DFT results

formula; symmetry; functional; result
La2YO3; P-3m1, No. 164; r2SCAN; mean atomic volume 15.9 Å^3/atom
Ag2MgSiSe4; I-42m, No. 121; r2SCAN; "theoretical density 4.82 g cm⁻³; energy relative to competing phases 39 meV per atom; energy of cohesion 3.38 eV per atom"